First-principles data

formula, space group, method, result
LaMg4, No. 71, DFT-r2SCAN, La-5d N(EF) per eV per La atom 1.36; La-4f N(EF) per eV per La atom 0.14
cubic Laves phase NpFe2, -, DFT-r2SCAN, Np-6d N(EF) per eV per Np atom 0.40; Np-5f N(EF) per eV per Np atom 1.80; Fe-3d N(EF) per eV per Fe atom 0.82
Sr2LaMg, No. 99, DFT-r2SCAN, Sr-4d N(EF) per eV per Sr atom 0.59; La-5d N(EF) per eV per La atom 1.23; La-4f N(EF) per eV per La atom 0.11
SnSbTe4, No. 12, r2SCAN+rVV10, Sn-5s N(EF) per eV per Sn atom 0.19; Sn-5p N(EF) per eV per Sn atom 0.094; Sb-5s N(EF) per eV per Sb atom 0.13; Sb-5p N(EF) per eV per Sb atom 0.15; Te-5s N(EF) per eV per Te atom 0.023; Te-5p N(EF) per eV per Te atom 0.58
NiGaTe, No. 166, r2SCAN+rVV10, Ni-3d N(EF) per eV per Ni atom 0.33; Ga-4s N(EF) per eV per Ga atom 0.023; Ga-4p N(EF) per eV per Ga atom 0.20; Te-5s N(EF) per eV per Te atom 0.015; Te-5p N(EF) per eV per Te atom 0.47
ZrTaMnRu, P4mm, DFT-r2SCAN, Zr-4d N(EF) per eV per Zr atom 0.18; Ta-5d N(EF) per eV per Ta atom 0.16; Mn-3d N(EF) per eV per Mn atom 0.21; Ru-4d N(EF) per eV per Ru atom 0.17
Cs5Au3F, No. 140, DFT-r2SCAN, Au-5d N(EF) per eV per Au atom 0.007; F-2p N(EF) per eV per F atom 0.020
ThCoGa4, Cmcm, DFT-r2SCAN, Th-6d N(EF) per eV per Th atom 0.36; Th-5f N(EF) per eV per Th atom 0.31; Co-3d N(EF) per eV per Co atom 0.65; Ga-4s N(EF) per eV per Ga atom 0.037; Ga-4p N(EF) per eV per Ga atom 0.22
SrMgAl2Ge2, No. 164, DFT-r2SCAN, Sr-4d N(EF) per eV per Sr atom 0.28; Al-3p N(EF) per eV per Al atom 0.33; Ge-4s N(EF) per eV per Ge atom 0.052; Ge-4p N(EF) per eV per Ge atom 0.13
La2RuAg, No. 38, DFT-r2SCAN, La-5d N(EF) per eV per La atom 0.56; La-4f N(EF) per eV per La atom 0.052; Ru-4d N(EF) per eV per Ru atom 0.21; Ag-4d N(EF) per eV per Ag atom 0.019
TiZn16, No. 63, DFT-r2SCAN, Ti-3d N(EF) per eV per Ti atom 1.14; Zn-3d N(EF) per eV per Zn atom 0.006
Y2Co15Cu2, No. 166, DFT-r2SCAN, Y-4d N(EF) per eV per Y atom 0.41; Co-3d N(EF) per eV per Co atom 0.67; Cu-3d N(EF) per eV per Cu atom 0.088